[PBE] orthorhombic PrCo10Pb3C [Fmm2]: lattice parameter along the a axis = 11.98 angstrom, lattice parameter b = 12.04 angstrom, cell parameter along the c axis = 12.23 angstrom
[PBEsol] β-MnO2 [P42/mnm]: lattice parameter along the a axis = 4.376 angstrom, cell parameter along the c axis = 2.831 angstrom, density ρ = 5.325 g cm⁻³, average nearest-neighbor distance = 1.867 angstrom, distance from manganese to the closest atom in its first coordination shell = 1.867 angstrom, longest Mn–neighbour distance in the first coordination sphere = 1.877 angstrom; vs lab value: a = 4.388, c = 2.865 Å (pyrolusite, 298 K, X-ray diffraction), density = 4.9 g/cm³ (polianite)